Crystal & Space group & Case & experiment & Method & Calculated band gap [eV] \\
\hline
rhombohedral potassium tantalate (KTaO3) & No. 148 & start: r²SCAN & KTaO3 (Pm-3m): band gap 3.4 eV & GW (G₀W₀@r2SCAN) & 7.05 \\